Calculated properties

InAlBi2 in I-42d / r²SCAN+rVV10, harmonic / frequency of the lowest-lying optic mode at the Brillouin-zone centre (r²SCAN, imaginary taken as negative): 29 cm^-1 / highest Γ-point phonon frequency without LO-TO splitting (r2SCAN): 289 cm^-1 / min. cell-doubling phonon freq. (r2SCAN, imaginary as negative): 26 cm^-1 / largest imaginary phonon frequency (r2SCAN, given as negative, 0 if none): 0 cm^-1 / maximum phonon frequency (r2SCAN): 289 cm^-1 / mean phonon wavenumber at the r²SCAN level: 132 cm^-1
MnZn$_3$S$_4$ in No. 156 / PBEsol+DMFT at 600 K / relative spectral weight of the magnetic ions at the poorer edge of that gap: 0.00 %
Y2PtZn in P21/m / DFT-r2SCAN / bulk modulus B$_0$: 82 GPa
Cs3AuSn4 in Pmmn / DFT-r2SCAN / E$_{form}$: -0.43 eV atom⁻¹
Li$_{11}$Mn$_{12}$B$_{12}$O$_{36}$ in No. 1 / r²SCAN+U / density: 3.31 g cm⁻³ / energy relative to the most stable decomposition products: 19 meV atom⁻¹
Al$_5$Ni$_2$Zr in No. 139 / DFT-r2SCAN / bulk modulus B$_0$: 131 GPa
O3-ScNaO$_2$ / the relaxation of a second structure type (r²SCAN) / DFT band gap change on transformation to the chalcopyrite structure: -0.08 eV / volume change on transformation to the chalcopyrite structure: 30.2 %
NiAs-type ScTe in P63/mmc, (10-12) surface / DFT-r2SCAN / surface energy: 0.72 J/m^2
PbTh2N2 in I4/mmm / DFT-r2SCAN / cell volume per atom: 24.1 Å³ per atom
SrCoRuO5 in P21/c / DFT-HSE06 / calculated minimum vertical gap between the valence and conduction bands: 1.96 eV / density: 5.47 g cm⁻³ / energy relative to the most stable decomposition products: 60 meV atom⁻¹
In$_2$SbP in No. 122 / r²SCAN+rVV10 / shear modulus G: 28 GPa / Young's modulus: 71 GPa
Cu3Ru4O12 in Im-3, (110) surface / DFT-r2SCAN / surface energy: 1.40 J/m^2
Ti5SnSb2 in I4/mcm, (112) surface / DFT-r2SCAN / surface energy: 1.25 J/m^2
NbTiAlO$_6$ in No. 102 / DFT-HSE06 / calculated minimum vertical gap between the valence and conduction bands: 3.49 eV
MgLiRbS$_2$ in No. 119 / DFT-r2SCAN / density: 2.57 g cm⁻³ / energy relative to the most stable decomposition products: -28 meV atom⁻¹ / cohesive energy per atom: 3.56 eV atom⁻¹
In$_2$Pd in No. 225 / the relaxation of a second structure type (r²SCAN) / calculated E$_g$^KS(rutile phase) − E$_g$^KS(initial phase): 0.00 eV / volume difference of the rutile phase relative to the original structure: 15.2 %
La$_8$Ge$_5$Se in No. 82, (123)-oriented surface / DFT-r2SCAN / surface energy: 0.94 J/m^2
Mn3Ir in P63/mmc / DFT-r2SCAN / stabilisation energy of non-collinear magnetic order with respect to the lowest-energy collinear order: 49.1 meV per magnetic atom / energy gain of noncollinear order at fixed geometry: 49.8 meV per magnetic atom / energy gain of noncoplanar order over the lowest coplanar or collinear state: 0.0 meV per magnetic atom / E(trial's own order) − E(lowest order found, collinear or not): 56.7 meV per magnetic atom / angle between the nearest non-collinear spins: 120 degrees / m$_{net}$ per magnetic atom (spins free to rotate): 0.00 Bohr magnetons
BaSr$_2$As$_2$O$_8$ in No. 166 / DFT-HSE06 / calculated E$_g$: 6.10 eV
CaO$_2$H$_2$ in No. 14, (10-1)-oriented surface / r²SCAN+rVV10 / surface energy: 0.66 J/m^2 [measured: CaO2H2 (P-3m1): mean surface energy 1.18 J/m² (heat of solution)]
CaMnGe in P4/nmm, (001) surface / DFT-r2SCAN / surface energy: 0.52 J/m^2
V$_2$MnK$_2$O$_7$ in No. 113 / r²SCAN+U / density: 2.81 g cm⁻³ / energy relative to the most stable decomposition products: -13 meV atom⁻¹
ZnMn$_2$N in No. 63, double counting: fixed, bands: r2scan, kelvin: 600 / r²SCAN+DMFT at 600 K with no U on the anions and a fixed double counting / share of the density of states projected onto magnetic ions at the poorer gap edge in dynamical mean-field theory (0 if there is no gap or a wide band sets it): 0.00 %
Sc$_2$RbF$_7$ in No. 65 / diffusion Monte Carlo on cohesion (with LDA's fixed nodes, against r²SCAN) / DMC correction to the cohesive energy: 0.00 eV atom⁻¹